With r2SCAN-D4//rev-vdW-DF2, we obtain for solid W(C5Me5)(C4H6)(NO) (C4H6 has SMILES C=CC=C) (molecular crystal, space group P21/c, 4 formula units per primitive cell, hypothetical packing copied from the Mo analogue) (remark: the same calculation in rev-vdW-DF2 missed its lab check on differences between like compounds) a static-lattice sublimation energy of 109.7 kJ/mol, a molar enthalpy of sublimation at T = 298 K, taken as the electronic sublimation energy minus 2RT of 104.8 kJ/mol and a dispersion component (D4) of the static energy of sublimation of 62.7 kJ/mol.
With rev-vdW-DF2, we obtain for cyclo[CH2CH2CH2CHCH] adsorbed on Ir(211) (remark: this method missed its lab check on binding energies) a free energy of adsorption with harmonic vibrational contributions at 200 °C and 10 Pa of -0.88 eV, a free energy of adsorption with harmonic vibrational contributions at 300 °C and 10 Pa of -0.60 eV and a free energy of adsorption with harmonic vibrational contributions at 400 °C and 10 Pa of -0.33 eV.
With ωB97M-V/SMD//B3LYP-D4, we obtain for Si–C bond cleavage by aqueous OH⁻ in the low-k organosilicate cluster model SiF₃-CH₃ (no further explicit waters, etchant at 1 mol/L, associative path) (remark: this method missed its lab check; the change with temperature is unreliable; with so few waters the separated reactants lie too high, so the etchant seems too reactive) a maximum Gibbs energy rise from the reactants or any minimum to a later transition state at 80 °C of 152.4 kJ/mol and a log10 of the Eyring rate constant per bond (s⁻¹) at 80 °C and 1 M etchant of -9.7.
With a collision-limit estimate on ωB97M(2)//PBE0-D3(BJ), we obtain for the gas-phase reaction Ni(iPrCp)2 → Ni(iPrCp) + iPrCp (remark: not checked against measurements) a common logarithm of an upper bound on the high-pressure-limit rate constant in s⁻¹ at 200 °C of -20.3, a common logarithm of an upper bound on the high-pressure-limit rate constant in s⁻¹ at 300 °C of -13.1 and a common logarithm of an upper bound on the high-pressure-limit rate constant in s⁻¹ at 400 °C of -8.0.
With optB88-vdW//rev-vdW-DF2, we obtain for the reaction Ru(EtCp)(dmpd)* + O* → Ru(CH3C(CH)CHC(CH2)CH3)(EtCp)* + OH* on Ru(10-15) (dmpd: 2,4-dimethylpentadienyl) (remark: this method puts whole depositions too far uphill) a ΔE_rxn (species adsorbed separately) of -0.94 eV.
With ωB97M-V without VV10//ωB97X-D3(BJ), we obtain for gaseous BiF2 (name: bismuth difluoride) (remark: not checked against measurements) a mean static electronic polarisability of 6.20 Å³.
Calculations on a Hᵢ-N_C pair in C (#227) (charge 0, C3v symmetry, local vibrational mode: the highest of 2, mainly a stretch of C-H) with DFT (r2SCAN) yield an anharmonic fundamental frequency in the independent-mode approximation of 3257 1/cm, an anharmonic first-overtone frequency of 6463 1/cm, an anharmonic fundamental frequency with H replaced by D of 2391 1/cm, an anharmonic isotopic frequency ratio ν_H/ν_D of 1.362 and a relative anharmonic correction to the harmonic frequency of -3.0 %.
Calculations on the Lu-Ni-Ga compound Lu₄NiGa₁₂ (#229) (r2SCAN-optimized geometry) with PBEsol + Boltzmann transport with a constant mean free path (remark: the same calculation in r2SCAN missed its lab check; the mean Hall coefficient's sign depends on the scattering that is assumed) yield an effective carrier density derived from the magnitude of the averaged Hall coefficient at 295 K of 3.91 ×10²² cm⁻³ and a Hall mobility per nanometre of carrier mean free path (T = 295 K) of 0.483 cm2/V·s.
Calculations on the reaction Ru(PhEt)(Et-chd) → Ru(PhEt)* + Et-chd (Ru(PhEt)(Et-chd) = (1-ethyl-1,4-cyclohexadiene)(ethylbenzene)ruthenium) at a full inhibitor layer of (dimethylamino)trimethylsilane (bound by SiMe3(NMe2) + H* → SiC3H9* + C2H7N; 2.8 per nm²), less one molecule per cell, on amorphous SiO₂ surface bearing 4.1 OH groups per nm² (supercell area of 1.45 nm²) with ωB97M-V//r2SCAN+rVV10 (remark: not checked against measurements; from a constrained structure, not a true saddle; one patch of a glass that a learned potential made; the constraint may raise the top; the slab has a lower form; the top is only rough) yield an E_TS relative to the separated reactants of 2.15 eV, a surface reaction barrier starting from the adsorbed state of 3.13 eV and a shift of the transition-state energy by the inhibitor, inhibited less uninhibited surface, each at its best site of 1.76 eV.
Calculations on an O atom (bonded to 1 In, 2 Ga and 1 Zn; 2.40 Å from the defect) at an O vacancy (charge +2; the missing O was bonded to 1 Ga and 2 Zn; nearest metals Ga at 2.0 Å, Ga at 3.0 Å, Zn at 3.0 Å, Zn at 3.0 Å and Ga at 3.1 Å) in amorphous InGaZnO4 (cooled at 270 K/ps) with HSE06 on r2SCAN geometries (remark: such values missed their lab check; a learned potential made the glass; includes a lasting rearrangement of the glass) yield a C_Q (e²qQ/h) of ¹⁷O of -4.14 MHz.
With DFT (r2SCAN), we obtain for the Mn_Hf defect in m-HfO₂ (M_tot = 4 μ_B at q = -1, M_tot = 5 μ_B at q = -2) (remark: the host also self-traps holes; such barriers missed their lab check, and real ones can be far lower) a Marcus hole-capture barrier, q = -2 of 0.25 eV.
Calculations on thermal atomic layer deposition of TiSi₂ from TiI₄ and then SiH₃CH₃ on the silicon-terminated C54-TiSi₂(111) surface (doses: 10 Pa for 2 s then 100 Pa for 10 s, with 5 s purges) with a mean-field microkinetic model on rev-vdW-DF2 (worse than guessing on published processes) (remark: this model missed its lab check; saturation is unsure, as dense layers rebuild the surface; no growth of TiSi2, with solid C favoured; that may be false, as this functional puts deposition too far uphill) yield a net growth per cycle of silicon at a deposition temperature of 300 °C of 0.00 atoms/nm², a net growth per cycle of titanium at a deposition temperature of 300 °C of 0.00 atoms/nm², a net growth per cycle of silicon at a deposition temperature of 400 °C of 0.00 atoms/nm² and a net growth per cycle of titanium at a deposition temperature of 400 °C of 0.00 atoms/nm².
Calculations on the P_Ti defect in tetragonal BaTiO₃ (#99) with DFT (r2SCAN) (remark: the perfect host is probably unstable at 0 K) yield a d_min(P–O), q = +1 of 1.54 angstrom and a magnitude of the P displacement from its lattice site for defect charge +1 of 0.52 angstrom.
With a mean-field microkinetic model on r2SCAN+rVV10//rev-vdW-DF2 (worse than guessing on published processes), we obtain for thermal ALD of MoSi₂ on Si-terminated tetragonal MoSi₂(112) using Mo(CO)₆ and then SiH₃N(CH₃)₂ (doses: 10 Pa for 2 s then 100 Pa for 10 s, with 5 s purges) (remark: this model missed its lab check; the model has no sink for the precursor's carbon, so any that stays limits growth; saturation is unsure, as dense layers rebuild the surface; no growth of MoSi2; that may be false, as this functional puts deposition too far uphill) a net growth per cycle of molybdenum at a deposition temperature of 200 °C of 0.00 atoms/nm² and a net growth per cycle of silicon at a deposition temperature of 200 °C of 0.00 atoms/nm².
With B2GP-PLYP-D3(BJ)//ωB97X-D3(BJ), we obtain for the gas-phase dissociative ionization e⁻ + SnH2(NHMe2) → SnH(NHMe2) + H⁺ + 2 e⁻ (remark: not checked against measurements) a thermochemical threshold at 0 K of 16.26 eV.
Calculations on a surface Ti atom (bonded to 5 N, and to Cl of the adsorbate; 0.1 Å below the adsorbate-free surface's top heavy atom; one of 2 alike) beside reacted SiH2Cl2 (split into ClH2Si (on Ti) and Cl (on Ti)) on bare TiN(100) (coverage 0.86 per nm²) with r2SCAN on r2SCAN+rVV10 geometries (remark: other products may be lower) yield a Bader effective charge of titanium in the ground state of 1.87 e, a final-state Bader charge of Ti, including the core-hole charge of 1.50 e and a max–min spread in initial-state Ti 2p3/2 chemical shifts among like atoms of 0.29 eV.
With RPBE-D3//r2SCAN+rVV10, we obtain for tricarbonyl(1,3-cyclohexadiene)ruthenium adsorbed on 4H-SiC(0001), with one OH on each top Si atom (coverage 1.02 per nm², intact) (remark: not checked against measurements; an idealized termination) an adsorption energy (negative if bound) of -0.56 eV.
With a collision-limit estimate on ωB97M(2)//PBE0-D3(BJ), we obtain for the gas-phase reaction Zr(GeH3)(NMe2)3 → Zr(NMe2)3 + GeH3 (remark: not checked against measurements) a common logarithm of an upper bound on the high-pressure-limit rate constant in s⁻¹ at 200 °C of -13.2, a common logarithm of an upper bound on the high-pressure-limit rate constant in s⁻¹ at 300 °C of -7.7 and a common logarithm of an upper bound on the high-pressure-limit rate constant in s⁻¹ at 400 °C of -3.8.
With PBE0-D3(BJ)//ωB97X-D3(BJ), we obtain for the gas-phase dissociation Pt(CO)2(NCMe) → Pt(CO)2 + MeCN (NCMe: acetonitrile) (remark: not checked against measurements) a 0 K bond dissociation energy of 0.45 eV.
Calculations on the reaction N-H* + Hf(NMe2)4 → N-Hf(NMe2)3* + HNMe2 (Hf(NMe2)4 = tetrakis(dimethylamido)hafnium) at a full inhibitor layer of butanoic acid (bound by nPrCOOH + NH2* → C4H7O2* + NH3; 4.3 per nm²), less one molecule per cell, on amorphous Si₃N₄ with 4.3 NH₂ and 4.3 NH per 100 Å² of surface (at a gas pressure of 10 Pa, in a 1.16 nm² simulation cell) with transition-state theory on optB88-vdW//r2SCAN+rVV10 (remark: not checked against measurements; an unconfirmed saddle; its edge-sharing tetrahedra may be unusually reactive; one patch of a glass that a learned potential made; the slab has a lower form; with estimated vibrations) yield an Arrhenius E_a of the reaction from the adsorbed state at 250 °C of 2.00 eV, a log10 of the first-order rate constant for reaction of the adsorbed species, in s⁻¹, at 250 °C of -10.7, a log10 of the reverse rate constant in s⁻¹ at 250 °C of 13.0 and a decadic logarithm of the reaction probability per incident molecule at 250 °C of -21.5.
Calculations on the gas-phase reaction AlCl2(OCH2CF3) → AlCl2 + OCH2CF3 with a collision-limit estimate on ωB97M-V//PBE0-D3(BJ) (remark: not checked against measurements) yield a common logarithm of an upper bound on the high-pressure-limit rate constant in s⁻¹ at 200 °C of -34.5, a common logarithm of an upper bound on the high-pressure-limit rate constant in s⁻¹ at 300 °C of -25.0 and a common logarithm of an upper bound on the high-pressure-limit rate constant in s⁻¹ at 400 °C of -18.3.
Calculations on the reaction Ti(CH3CH(CH3)O)4(g) + 3 Al(C2H5)3(g) → Al3Ti(s) + 4 CH3C(CH3)O(g) + 9 C2H4(g) + 13/2 H2(g) with ωB97M-V with measured sublimation enthalpies and rev-vdW-DF2's formation energy of the solid (remark: this method missed its lab check) yield a ΔH_rxn(298 K) of 12.05 eV.
With r2SCAN with spin–orbit coupling + Boltzmann transport with a constant mean free path, we obtain for YMgZn (P-62m) (r2SCAN structure) (remark: not checked against measurements) a transverse ordinary magnetoresistance Δρ/ρ_0 (three-axis mean, B × mean free path = 100 T·nm) of 2.7 %, a transverse ordinary magnetoresistance Δρ/ρ_0 (three-axis mean, B × mean free path = 1000 T·nm) of 59 %, an orbital contribution to the longitudinal magnetoresistance at Bλ = 100 T nm, averaged over x, y and z of 1.3 % and an orbital contribution to the longitudinal magnetoresistance at Bλ = 1000 T nm, averaged over x, y and z of 26 %.
Calculations on the reaction HBr + In(OH)₂(PH₂)(H₂O) → PH₃ + InBr(OH)₂(H₂O) in aqueous solution (un-ionized molecules at 1 M in pure water, without explicit solvation) with PBE0-D3(BJ)/SMD//B3LYP-D4 (remark: checked against only a few measurements) yield a reaction Gibbs energy Δ_rG at 25 °C of -75.4 kJ/mol.
With RPBE//r2SCAN+rVV10, we obtain for the reaction HCl(g) → HCl(surface, split or whole) on Si(110) with a full top-site H termination (one H per top Si atom) after adsorbing 3.2 HCl per nm² (cell area 1.25 nm²) (remark: r2SCAN+rVV10 missed its lab check on metals; a rebuilt layer, which a real surface needn't reach) a mean reaction energy between zero coverage and this coverage of -0.21 eV and a mean differential reaction energy over the coverage step from 2.4 per nm² to this coverage of 0.35 eV.
With DD-r2SCAN, we obtain for Ir on Ga's site in CuAu-I ordered InGaAs2 (P-4m2) (net spin 0 μB at charge +2 and 1 μB at charge +1) (remark: such values missed their lab check) a vertical emission energy for radiative electron capture at charge state +2 of 0.43 eV and a vertical photoionization energy for hole emission from charge state +2 of 0.22 eV.
With r2SCAN+rVV10, we obtain for wurtzite-type GaN with beryllium substituted on 16.7% and tin on 16.7% of the cation sites (fully relaxed, single Ga₃₂Be₈Sn₈N₄₈ SQS) (remark: not checked against measurements) a c-axis longitudinal speed of sound under open-circuit conditions of 7.79 km/s.
Calculations on SrRh₆As₄ (strontium rhodium arsenide) (#187) (r2SCAN-optimized geometry) with LAK + Boltzmann transport with a constant mean free path (remark: not checked against measurements) yield a transverse ordinary magnetoresistance Δρ/ρ_0 (three-axis mean, B × mean free path = 100 T·nm) of 1.3 %, a transverse ordinary magnetoresistance Δρ/ρ_0 (three-axis mean, B × mean free path = 1000 T·nm) of 40 %, an orbital contribution to the longitudinal magnetoresistance at Bλ = 100 T nm, averaged over x, y and z of 0.71 % and an orbital contribution to the longitudinal magnetoresistance at Bλ = 1000 T nm, averaged over x, y and z of 15 %.
With DFT (r2SCAN), we obtain for an O atom (bonded to 2 In and 1 Ga; 2.89 Å from the defect) at an O vacancy (charge 0; the missing O was bonded to 2 In and 1 Ga; nearest metals In at 1.8 Å, In at 2.3 Å, Ga at 3.0 Å, Ga at 3.1 Å and Ga at 3.3 Å) in a-In-Ga-O (cation ratio In:Ga = 1:1) (remark: not checked against measurements; a learned potential made the glass; with the core hole its sign may differ) an initial-state O 1s core-level binding energy shift relative to the O average in the defect-free film of 0.26 eV and a defect-induced initial-state shift in the O 1s binding energy of the same atom of 0.00 eV.
With HSE06 on r2SCAN geometries, we obtain for an O atom (bonded to 4 In at 2.12 to 2.30 Å) in amorphous In2O3 (defect-free, quenched sample 3) (remark: such values missed their lab check; a learned potential made the glass) a C_Q (e²qQ/h) of ¹⁷O of -1.88 MHz.
With r2SCAN+rVV10, we obtain for W single atom + V_S(top) in free-standing 1T-HfS₂ monolayer (relaxed adsorption geometry, approach from above) a q_Bader(W) of 0.06 e, a Hirshfeld atomic spin moment, W of 0.00 μ_B, a net spin moment of 0 μ_B, a minimum W–S distance of 2.33 angstrom and a minimum W–Hf distance of 2.78 angstrom.
With ωB97M-V//ωB97X-D3(BJ), we obtain for the gas-phase dissociative electron attachment e⁻ + SnMe3(NHMe) → SnMe3⁻ + NHMe (remark: not checked against measurements) a thermochemical threshold at 0 K of 1.40 eV.